bismuth adatom on aluminum (110) | r2SCAN+rVV10 | distance to the closest Al atom at the energetically most favorable site: 2.93 Å | adatom height at the lowest-energy site, relative to the outermost atom of the clean surface: 1.63 Å | Bader charge in the ground-state adsorption site: -0.82 e | adatom spin moment magnitude (Hirshfeld) at the preferred adsorption site: 0.00 μ_B